BaYLiSSe$_{2}$ (Cmcm, orthorhombic) | DFT (r2SCAN) | volume 25.4 Å³ per atom
Ta$_{5}$Fe (P4/mmm, tetragonal) | DFT-PBEsol | lowest optical phonon at the zone centre (negative if imaginary) 62.69 cm⁻¹